Computed values

optB86b-vdW gives Zr3HfTi2Ge2P (Amm2) a density of states within about 0.4 eV of the Fermi level of 0.492 states/eV per atom.

HSE06+D3(BJ) gives O substituting for S (site 2 of 4) in Hf4S4SeTe3 (P3m1) (1 in 12) a density of states within about 0.4 eV of the Fermi level of 0.161 states/eV per atom.